## CaAu6Ge2 (space group P4/mmm), Zn substituting for Au (12-fold site), 1 in 24
DFT-PBEsol results
density of states within about 0.4 eV of the Fermi energy: 0.309 states/eV per atom

## HfNbCSn (space group P$\bar{3}$m1, trigonal)
TPSS results
density of states within about 0.4 eV of the Fermi energy: 0.386 states/eV per atom

## SnNiPdZr (space group F$\bar{4}$3m, cubic), point defect Va$_{\mathrm{Sn}}^{0}$, 32-site supercell
DFT (r2SCAN) results
density of states within about 0.4 eV of the Fermi energy: 0.487 states/eV per atom

## rutile-type ruthenium(IV) oxide, point defect As$_{\mathrm{Ru}}$, 1 in every 8 substituted
vdW-DF2 results
density of states within about 0.4 eV of the Fermi energy: 0.614 states/eV per atom

## Ca$_{5}$Ge$_{3}$H (space group Fmmm, orthorhombic)
vdW-DF2 results
density of states within about 0.4 eV of the Fermi energy: 0.524 states/eV per atom

## Ir$_{5}$V$_{3}$ (space group Amm2, orthorhombic), point defect Ag$_{\mathrm{Ir}}$ (site 2 of 3), 1 in every 20 substituted
HISS results
remark: doubtful: the cells may be in different spin or electronic states, so their differences needn't come from the stated change
density of states within about 0.4 eV of the Fermi energy: 0.418 states/eV per atom

## VSn4S5Se5 (space group P3m1)
BEEF-vdW results
density of states within about 0.4 eV of the Fermi energy: 0.302 states/eV per atom
spin polarization near E$_{F}$: 58.03 %
largest single-site spin moment (m$_{max}$): 1.548 μB

## AlHf$_{3}$N (space group Cmcm, orthorhombic), point defect Ca$_{\mathrm{Hf}}$ (14-fold site), 16.7% Ca doping
DFT (r2SCAN) results
density of states within about 0.4 eV of the Fermi energy: 0.497 states/eV per atom

## Ni$_{2}$La$_{3}$Si$_{3}$ (space group Cmcm, orthorhombic)
r2SCAN+rVV10 results
density of states within about 0.4 eV of the Fermi energy: 0.624 states/eV per atom

## Ga$_{5}$Ba$_{6}$O (space group R$\bar{3}$c, rhombohedral), point defect Va$_{\mathrm{Ba}}^{0}$, 24-site supercell
DFT (r2SCAN) results
remark: doubtful: the average over energy may be far from the value at the Fermi level itself, and can even change the other way
density of states within about 0.4 eV of the Fermi energy: 0.424 states/eV per atom

## ZnC (space group P6$_{3}$/mmc, hexagonal)
rev-vdW-DF2 results
density of states within about 0.4 eV of the Fermi energy: 0.144 states/eV per atom

## Ta3Nb5As3P5 (space group Cm), neutral P-on-As antisite (site 2 of 3), 32-atom cell
DFT (r2SCAN) results
density of states within about 0.4 eV of the Fermi energy: 0.202 states/eV per atom

## CoRuCaSi$_{2}$ (space group I$\bar{4}$m2, tetragonal), point defect Pt$_{\mathrm{Co}}$, 1 in every 5 substituted
r2SCAN+rVV10 results
density of states within about 0.4 eV of the Fermi energy: 0.439 states/eV per atom

## Mo$_{4}$TaSe$_{10}$ (space group P1, triclinic), point defect Sb$_{\mathrm{Mo}}$ (site 3 of 4), 1 in every 8 substituted
r2SCAN+D3(BJ) results
density of states within about 0.4 eV of the Fermi energy: 0.252 states/eV per atom

## CrB-type yttrium monosilicide (space group Cmcm, orthorhombic)
DFT-PBEsol results
density of states within about 0.4 eV of the Fermi energy: 0.544 states/eV per atom

## Sn$_{3}$In$_{3}$Au$_{4}$Sb$_{2}$ (space group Cm, monoclinic), point defect Va$_{\mathrm{Au}}^{0}$ (next to 5 In and 3 Sb), 36-site supercell
HSEsol results
density of states within about 0.4 eV of the Fermi energy: 0.352 states/eV per atom